According to r²SCAN+rVV10, the etch step NF3(g) → 3 F (each on 3 Ti) + N (on 3 Ti) (NF3 breaking its N-F bond) on Ti-terminated TiN(111) surface, free of adsorbates (0.93 nm² cell) (remark: not checked against measurements; its electronic state is in doubt; r2SCAN+rVV10's magnetism here may be an artefact) has a reaction energy relative to the separated reactants of -16.96 eV. According to r2SCAN, an O atom (bonded to 2 In and 2 Zn; 2.80 Å from the defect) at interstitial H (charge -1; as H on metal; nearest metals In at 1.8 Å, In at 2.0 Å, Zn at 2.9 Å, Zn at 3.1 Å and In at 3.4 Å) in amorphous indium zinc oxide with an atomic In:Zn ratio of 2:1 (remark: such values missed their lab check; a learned potential made the glass; usually not the lowest form at this charge) has a ¹⁷O quadrupolar coupling constant C_Q of 2.61 MHz and an EFG asymmetry parameter η of 0.67. According to TASK, N_O defect near the interface between amorphous HfO₂ and the amorphous In₃GaZn₂O₈ beneath it (0.5 Å into the amorphous HfO2 from interface 1, at a site bonded to 2 Hf + 1 In + 1 Zn) (remark: one site in one model; a metastable level in HSE06; includes a wider rearrangement of the stack; not converged with the cell's size; the same calculation in HSE06 missed its lab check) has an ε(+4/+3) − E_VBM, a-In₃GaZn₂O₈ of 0.55 eV, an ε(+4/+2) − E_VBM, a-In₃GaZn₂O₈ of 0.07 eV and an ε(+2/+1) − E_VBM, a-In₃GaZn₂O₈ of 0.70 eV. According to PBEsol on HSE06 geometries, interstitial O (charge 0; 0.5 Å into the amorphous Si3N4 from the interface; nearest its centre are O at 0.0 Å, Si at 1.6 Å and Si at 1.6 Å) in a stack of SiO2 on Si3N4 (remark: atoms' shifts narrowly missed their lab check; one small model of the interface) has an initial-state contribution to the defect-induced Si 2p binding-energy shift ΔEB of an individual atom 1.6 Å from the defect center (algebraically lower of 2 distinct shifts at that distance) of -0.15 eV, a defect-induced Si 2p core-level binding energy shift (initial-state approximation, single atom at 1.6 Å from the defect centre, higher-valued of 2 groups there) of -0.05 eV, an initial-state O 1s XPS shift produced by the defect at a single atomic site 2.5 Å from its center of -0.36 eV, an initial-state O 1s XPS shift produced by the defect at a single atomic site 2.6 Å from its center of -0.07 eV, an initial-state N 1s XPS shift produced by the defect at a single atomic site 2.6 Å from its center of 0.74 eV and an initial-state N 1s XPS shift produced by the defect at a single atomic site 2.7 Å from its center of -0.32 eV. According to r²SCAN ΔSCF on r²SCAN+rVV10 geometries, a C atom (in C4H12N2Sb; bonded to 3 H and N; one of 4 alike) of the adsorbed product of the step O-H* + Sb(NMe2)3 → O-Sb(NMe2)2* + HNMe2 on silanol-terminated SiO₂ (α-cristobalite, (101) face) with 4.9 single ≡Si–OH sites per nm² (coverage 0.61 per nm²) (remark: its lab check passed, but had no case like this; the product may have lower forms; less sure, as electrons probably drifted into a level that the hole pulls down) has a C 1s binding energy (referenced to the vacuum level of the adsorbate-free surface, calibrated to one measured line) of 291.07 eV. At the RPBE//rev-vdW-DF2 level, the reaction CH3N(CH2)CH3* → CH3N(CH2)CH2* + H* on Al-terminated Ni2Al3(10-11) shows an activation energy from the adsorbed reactant of 1.49 eV. At the RPBE//rev-vdW-DF2 level, the reaction HCO* → CO* + H* on Ir(100) (remark: not checked against measurements) shows a reaction energy relative to isolated adsorbed species, without coadsorbate interactions of -1.19 eV. At the HSE06 ΔSCF on r²SCAN+rVV10 geometries level, a surface O atom (bonded to H and 2 La, and to Zr of the adsorbate; level with the adsorbate-free surface's top heavy atom) beside the adsorbed product of the step O-Zr(NMe2)3* + H2O → O-Zr(NMe2)2(OH)* + HNMe2 (earlier: Zr(NMe2)4 binds at O-H and loses NMe2 as HNMe2) on (0001) face of hexagonal-phase La₂O₃ after hydroxylation, with OH at an areal density of 10.0 nm⁻² (coverage 0.83 per nm²) (remark: its lab check passed, but had no case like this; one of several forms of this termination; the surface is metastable, as it has a lower form; the substrate's O line converged slowly; the product may have lower forms; a little less sure, as it converged slowly) shows an O 1s chemical shift referenced to the substrate's own O 1s line of 2.70 eV.